Calculated properties

We ran GGA-PBEsol on Sc4ZrAg (P4/mmm) (+0.8% biaxial strain in the (001) plane) and found that its DOS near EF (about ±0.2 eV) is 1.469 states/eV per atom, its strain energy per atom is 0.574 meV per atom and its mean in-plane stress (negative in compression) is 0.610 GPa.